First-principles data

Within G0W0@ωB97X-D3(BJ)//ωB97X-D3(BJ), gaseous ZnMe(SiMe3) (name: methyl(trimethylsilyl)zinc) is found to have an ionisation energy of occupied level 1, counted from the highest, degenerate levels grouped of 8.4 eV. gaseous RuF3(NH2) (name: amidotrifluororuthenium) was studied in G0W0@ωB97X-D3(BJ)//ωB97X-D3(BJ) (remark: not checked against measurements; a ground state's spin is unsure), where its ionisation energy of occupied level 1, counted from the highest, degenerate levels grouped equals 11.0 eV, its ionisation energy of occupied level 2, counted from the highest, degenerate levels grouped equals 11.2 eV, its ionisation energy of occupied level 3, counted from the highest, degenerate levels grouped equals 11.8 eV, its ionisation energy of occupied level 4, counted from the highest, degenerate levels grouped equals 12.3 eV, its ionisation energy of occupied level 5, counted from the highest, degenerate levels grouped equals 12.5 eV and its ionisation energy of occupied level 6, counted from the highest, degenerate levels grouped equals 12.9 eV.